Simulation summary

Calculations on a freestanding (010)-oriented nonpolar Pbcn ZrO2 thin film with a thickness of 6 cation layers (indexing cell 5.0 Å × 5.6 Å × 5.2 Å, H2O uptake of 2 per 26 Å² per side) with r2SCAN+rVV10 (remark: not checked against measurements) yield an energy of the crystal that it was cut from relative to the bulk monoclinic (P21/c) phase of 142.5 meV per cation.